First-principles data

InAl₂AsSb₂ [Cm, #8] was studied in r2SCAN+SOC, where its calculated Eg^dir equals 0.869 eV.

AgLiS [Cmcm, #63] was studied in PET-OMat-S (machine-learned potential) (remark: doubtful: it relaxed to a cell whose proportions differ from the given one's by over 8%), where its bulk modulus B equals 20 GPa.

Within PBEsol, GdOBr (gadolinium oxybromide) [P4/nmm, #129] is found to have a bulk modulus B of 31 GPa.

SbTaS₂Se₂ [P6̄m2, #187] (+1% uniaxial strain along [11-20], other dimensions held) was studied in PBE+D3(BJ), where its average DOS within approximately ±0.2 eV of the Fermi level equals 0.614 states/eV per atom, its strain energy Es equals 0.848 meV/atom and its σ (uniaxial, tension positive) equals 1.260 GPa.

PdNiGeSi [Pm, #6] (-1% uniaxial strain along [100]) was studied in PBEsol, where its average volume per atom equals 14 Å^3/atom.

Ga₈P₅As₂Sb [R3m, #160] was studied in GFN1-xTB (tight binding), where its average volume per atom equals 24 Å^3/atom.

Sr₃Hf₂ZrO₉ [P4/mmm, #123] (-3% biaxial strain in the (001) plane) was studied in HSE06@PBE, where its calculated Eg^dir equals 5.648 eV.

SrSn3 [Pm-3m] was studied in MACE-MPA-0 (machine-learned potential), where its bulk modulus B equals 35 GPa.

K₄SbTaO₆ [P3, #143] was studied in r²SCAN (remark: without LO-TO splitting), where its highest-frequency Γ mode without LO–TO splitting equals 805 cm-1.

TiSi₅N₈ [F4̄3m, #216] was studied in LDA, where its reciprocal of the direction-averaged inverse hole effective mass equals 0.855 m_0.

Within PBEsol, Al₂BN₃ [P3m1, #156] (at 6 GPa) is found to have an average volume per atom of 9 Å^3/atom.

alpha-gallium(III) nitride was studied in GW (G0W0@PBEsol), where its calculated Eg^dir equals 3.156 eV. As measured, it has a band gap of 3.39 eV (bulk).

In₂SbBi [P4mm, #99] (-2.4% biaxial strain in the (110) plane) was studied in PBE+D3(BJ), where its lattice strain Δd/d0 of the (110) planes equals 2.657 %.

Cu₂NI [I4̄m2, #119] was studied in LDA, where its average volume per atom equals 19 Å^3/atom.

Mn₂Fe₂PtNi₃ [Amm2, #38] was studied in WC, where its calculated energy band gap equals 0.0 eV.

Within PET-MAD-S 1.6 (machine-learned potential), Ag₂HgGeS₄ [I4̄, #82] is found to have an average volume per atom of 23 Å^3/atom.

Zr₂MnAs₂ [P6₃/mmc, #194] was studied in PBE, where its unit-cell parameter a equals 4.121 angstrom and its cell length c equals 12.05 angstrom.

ScAu₂ [Fd3̄m, #227] was studied in PBE, where its calculated energy band gap equals 0.0 eV.

Within PBEsol, Hf₂MoCN₂ [P3m1, #156] is found to have a unit-cell parameter a of 3.172 angstrom, a cell length c of 7.658 angstrom, a density ρ of 12.27 g/cm^3, an avg. NN distance rNN of 2.182 angstrom, a distance from nitrogen to the closest atom in its first coordination shell of 2.151 angstrom and a largest N–ligand distance in the first coordination shell of 2.312 angstrom.

Ta₃CN₂ [P6̄m2, #187] was studied in PBEsol, where its density ρ equals 14.78 g/cm^3, its avg. NN distance rNN equals 2.226 angstrom, its unit-cell parameter a equals 2.952 angstrom and its cell length c equals 17.36 angstrom.

Within MACE-MPA-0+D3(BJ) (machine-learned potential), MgZn₄O₅ [R3m, #160] is found to have a stiffness matrix element C44 of 35.60 GPa.

Within LDA, Au₄InBi [R3, #146] (remark: without LO-TO splitting) is found to have a highest-frequency Γ mode without LO–TO splitting of 216 cm-1.

Ga₃AlAs₄ [P3m1, #156] (+1.2% uniaxial strain along [0001]) was studied in SevenNet-0+D3(BJ) (machine-learned potential), where its lowest zone-centre optic mode frequency (negative when imaginary) equals 47.92 cm-1.

Ta10Ge5Si [Fmm2] (+2.4% biaxial strain in the (001) plane) was studied in PBEsol, where its largest Ge–ligand distance in the first coordination shell equals 3.056 angstrom and its lattice strain Δd/d0 of the (001) planes equals -1.736 %.

Within CHGNet 0.3.0+D3(BJ) (machine-learned potential), W₃MoSe₈ [Imm2, #44] (-1% biaxial strain in the (001) plane) is found to have an average volume per atom of 20 Å^3/atom.

Within r²SCAN, CsCaBr₃ (caesium calcium bromide) [P6₃/mmc, #194] is found to have a calculated energy band gap of 4.8 eV.

A 2D form of GeSe (germanium monoselenide) (+3% uniaxial strain along a shortest lattice vector) was studied in PBEsol, where its in-plane lateral strain equals -1.920 %.

Within r2SCAN+D3(BJ), NaSn₂As₂ [R3̄m, #166] (+1% biaxial strain in the (0001) plane) is found to have an average DOS within approximately ±0.2 eV of the Fermi level of 0.311 states/eV per atom.

NaAg₄Sb₂ [R3̄m, #166] (+1.5% uniaxial strain along [1-100]) was studied in rev-vdW-DF2, where its average volume per atom equals 23 Å^3/atom.

Within PET-OMAD-S (machine-learned potential), YGa₃N₄ [Pm3̄m, #221] is found to have an average volume per atom of 11 Å^3/atom.

Mo4SeS [P3m1] was studied in rev-vdW-DF2, where its calculated energy band gap equals 0.0 eV.

sinoite (disilicon dinitride oxide) (+2% uniaxial strain along [100], other dimensions held) was studied in PBE, where its electron effective mass m* equals 0.45 m_0.